* dissociation of adsorbed CF3C(O)CC(CF3)O into adsorbed CF2C(O)CC(CF3)O and F on Cu(111): harmonic transition-state theory on RPBE//rev-vdW-DF2 log10 of the forward rate constant in s⁻¹ (200 °C) 1.2, log10 of the forward rate constant in s⁻¹ (300 °C) 3.3, log10 of the forward rate constant in s⁻¹ (400 °C) 4.8, log10 of the backward rate constant in s⁻¹ (300 °C, per site at unit coverages) 10.4